DFT results

With DFT-HSE06, we obtain for a neutral S vacancy (site 2 of 4) in W2S2SeTe (P3m1) (36-atom cell, from the pure elements) (remark: doubtful: it includes the strain energy of another functional's geometry) an E<sub>form</sub> of 3.74 eV.
Calculations on a neutral missing yttrium atom (12-fold site) in Y<sub>6</sub>Ga<sub>2</sub>Al (P-62m) (27-atom supercell, referenced to the pure elements) with r²SCAN+SOC (remark: doubtful: it includes the strain energy of another functional's geometry) yield an E<sub>form</sub> of 1.64 eV.
With DFT-r2SCAN, we obtain for a neutral missing lanthanum atom in SrLaPt<sub>2</sub>P<sub>2</sub> (P6<sub>3</sub>/mmc) (36-atom supercell, referenced to the pure elements) an E<sub>form</sub> of 5.44 eV.
Calculations on neutral antisite gallium on the iridium sublattice (site 1 of 2) in Sc<sub>5</sub>Ir<sub>4</sub>Ga (P4/mmm) (40-atom supercell, referenced to the pure elements) with DFT-PBEsol yield an E<sub>form</sub> of 0.74 eV.
Calculations on neutral antisite titanium on the hafnium sublattice in Hf<sub>2</sub>Ti<sub>3</sub>Rh (R-3m) (24-atom supercell, referenced to the pure elements) with DFT-HSE06 (remark: doubtful: it includes the strain energy of another functional's geometry) yield an E<sub>form</sub> of 0.27 eV.
Calculations on a neutral La vacancy (next to 5 Ga and 2 Rh) in La4RhGa3 (Pmm2) (32-atom cell, from the pure elements) with SevenNet-0 (machine-learned potential) yield an E<sub>form</sub> of 1.91 eV.
Calculations on a neutral missing hydrogen atom in AgHS (C2/m) (24-atom supercell, referenced to the pure elements) with DFT (LDA) (remark: doubtful: it includes the strain energy of another functional's geometry) yield an E<sub>form</sub> of 1.11 eV.
With DFT-HSE06, we obtain for a neutral missing nickel atom (next to 11 Al and 1 Ni) in Ni<sub>3</sub>Al<sub>8</sub> (C2/m) (in the aluminum-rich limit, using a cell of 33 atoms) (remark: doubtful: it includes the strain energy of another functional's geometry) an E<sub>form</sub> of 0.68 eV.
Calculations on a neutral missing scandium atom (7-fold site) in Sc<sub>4</sub>IrNi<sub>2</sub> (R-3m) (28-atom supercell, referenced to the pure elements) with MACE-MPA-0 (machine-learned potential) yield an E<sub>form</sub> of 2.69 eV.
With PET-OMat-S (machine-learned potential), we obtain for a neutral missing ytterbium atom in YbMgSn (P31m) (27-atom supercell, referenced to the pure elements) an E<sub>form</sub> of 1.48 eV.
Calculations on a neutral Al vacancy in Ti3MoAl2 (P-3m1) (54-atom cell, from the pure elements) with DFT (LDA) (remark: doubtful: it includes the strain energy of another functional's geometry) yield an E<sub>form</sub> of 3.01 eV.
With DFT-r2SCAN, we obtain for a neutral missing aluminum atom (site 1 of 7) in Al<sub>7</sub>P<sub>4</sub>As<sub>3</sub> (Cm) (42-atom supercell, referenced to the pure elements) an E<sub>form</sub> of 5.05 eV.